Within DFT (PBE), Ge3C (space group P-4m2) is found to have a density of electronic states g(E) within roughly 0.2 eV on either side of the Fermi level of 0.116 states/eV per atom. Within DFT (LDA), YNi4Al (space group P-6m2) is found to have a density of electronic states g(E) within roughly 0.2 eV on either side of the Fermi level of 0.697 states/eV per atom.